| compound | space group | method | remark | magnetic moment [μB per atom] |
|---|---|---|---|---|
| monoclinic lithium gadolinium iodide (Li3GdI6) | C2/m | r2SCAN meta-GGA | the magnetic order is undecided | 0.70 |